DFT results

r2SCAN+rVV10 predicts that S substituting for Si at the coincidence interface of Pnma NiSi(010) with two sheets of graphene (substituting on the most compressed Si site, one solute atom per 1.13 nm², matched at 4:21 surface cells, rotated by 12.6°, graphene strained by 2.4% and 1%) (remark: not checked against measurements; an idealized interface, with no sites tried inside the graphene) has an E_seg relative to a substitutional site in bulk NiSi (negative if bound) of -0.02 eV.
RPBE gives Cl substituting for Ni at the (110) twin boundary in MnP-type NiSi (one solute atom per 0.68 nm²) (remark: not checked against measurements; the solute relaxes over 1 Å off that site) a lowest segregation energy, referenced to a substitutional site in bulk NiSi (negative values favour segregation) of -1.16 eV.
r2SCAN predicts that S substituting for Si at the coincidence interface of Pnma NiSi(010) with Ta-terminated WC-type TaN(0001) (substituting for Si 0.7 Å from the interface plane, one solute atom per 1.42 nm², matched at 5:19 surface cells, rotated by 7.4°, TaN strained by 3.5% and -3%) (remark: not checked against measurements; an idealized interface, with no sites tried inside the TaN; the solute relaxes over 1 Å off that site) has an E_seg relative to a substitutional site in bulk NiSi (negative if bound) of -0.53 eV.